First-principles data

Cl at an interstitial site in a-InGaZnO4 (charge -1, as a chloride ion, with Cl bonded to Zn at 2.35 Å, Ga at 2.58 Å, In at 2.93 Å, In at 2.98 Å) was studied in DFT-r2SCAN (remark: a learned potential made the glass), where its highest harmonic LVM wavenumber of the defect in a rigid host equals 248 cm-1 and its Bader charge on that Cl atom equals -0.69 e.